Within ωB97M-V//r²SCAN+rVV10, the ligand transfer O* + PF5 → O-PF4* + F*, which hands F to a top Si atom (originally bonded to 4 O) on amorphous SiO2 with 1.4 free OH per nm² (1.45 nm² cell) (remark: not checked against measurements; one patch of a glass that a learned potential made; the site is in a strained three-membered ring; the surface is metastable, as it has a lower form) is found to have a pre-reaction adsorption energy, negative for a bound state of -0.58 eV.

Within HSE06-D3(BJ)//r²SCAN+rVV10, the reaction O-GaCl2* + H2O → O-GaCl(OH)* + HCl (co-reactant's ligand exchange; following O-H* + GaCl3 → O-GaCl2* + HCl; the grafted Ga is bonded to one O and two OH of the surface) on hydroxylated β-Ga2O3(010), with 5.8 terminal OH and 5.8 bridging OH per nm² (1.37 nm² cell) (remark: not checked against measurements) is found to have an adsorption energy prior to reaction, negative for binding of -0.79 eV, a reaction energy from separated reactants to separated products of 0.32 eV, a reaction energy excluding product desorption (separated reactants to adsorbed products) of -0.10 eV and a desorption energy E_des (gaseous product) of 0.42 eV.